DFT results

With r2SCAN, we obtain for a (001) slab of silica [P42/mnm] (rutile-type, 16.0 Å slab, stepped cut in a 5.92 × 5.92 Å cell, O atom 1.39 Å below the outermost atom) (remark: may depend on the slab's thickness) a partial charge from Bader analysis of -1.60 e and a minimum O-Si distance of 1.606 angstrom. Calculations on a (100) slab of titanium monosilicide [Pnma] (FeB type, b < c < a, 19.5 Å slab, stepped surface in a 4.99 × 7.26 Å cell, on one of the slab's two faces, Ti atom 2.02 Å below the outermost atom) with r2SCAN (remark: r2SCAN probably overstates the clean faces' magnetism) yield a partial charge from Bader analysis of 1.22 e, a minimum Ti-Si distance of 2.528 angstrom and a magnetic moment on the atom of 0.14 Bohr magnetons. Calculations on a (111) slab of zirconium nitride [Fm-3m] (step-cut slab, t = 15.9 Å, 2D cell parameters 6.49 Å, 6.49 Å and 60°, N atom nearest the vacuum on one side) with r2SCAN (remark: r2SCAN probably overstates the clean faces' magnetism) yield a partial charge from Bader analysis of -1.64 e, a minimum N-Zr distance of 2.075 angstrom and a magnetic moment on the atom of 0.00 Bohr magnetons. With r2SCAN, we obtain for the (111) surface of BAs [F-43m] (19.3 Å slab, cut between atomic planes 2.07 Å apart, with B outermost on one side and As on the other, reconstructed in a cell of 3.38 × 5.86 Å, on the side cut with As outermost, for the outermost As atom) (remark: may depend on the slab's thickness) a partial charge from Bader analysis of -0.18 e and a minimum As-B distance of 2.044 angstrom. With r2SCAN, we obtain for the (111) surface of CdSe [F-43m] (21.2 Å slab, with a stepped cut in a cell of 8.67 × 8.67 Å at 60°, on one of the slab's two faces, for the outermost Cd atom) (remark: may depend on the slab's thickness) a net Bader charge, the lower of its 2 different values of 0.74 e, a net Bader charge, the higher of its 2 different values of 0.81 e, a distance from cadmium to the closest selenium atom (lesser of 2 distinct values) of 2.561 angstrom and a shortest Cd-Se interatomic distance, higher of 2 distinct values of 2.615 angstrom. Calculations on a (10-10) slab of tantalum nitride [P-62m] (ε-phase structure, 18.0 Å slab, with a stepped cut in a cell of 2.91 × 10.40 Å, on one of the slab's two faces, for the Ta atom 2.00 Å below the outermost atom) with r2SCAN (remark: r2SCAN probably overstates the clean faces' magnetism; may depend on the slab's thickness) yield a partial charge from Bader analysis of 2.12 e and a minimum Ta-N distance of 1.955 angstrom. Calculations on the (10-11) surface of Bi [R-3m] (A7 structure, 18.7 Å slab, with a stepped cut in a cell of 9.06 × 9.80 Å at 62°, on one of the slab's two faces, for the Bi atom 1.49 Å below the outermost atom) with r2SCAN (remark: may depend on the slab's thickness) yield a partial charge from Bader analysis of -0.01 e and a nearest-neighbour Bi-Bi distance of 3.026 angstrom. Calculations on a (0001) slab of aluminum nitride [P63mc] (wurtzite, 19.9 Å thick slab, stepped cleavage in a 6.21 × 6.21 Å surface cell with a 60° cell angle, Al atom 1.58 Å beneath the topmost atom of one of the two surfaces) with r2SCAN (remark: may depend on the slab's thickness) yield a partial charge from Bader analysis of 2.40 e and a minimum Al-N distance of 1.775 angstrom.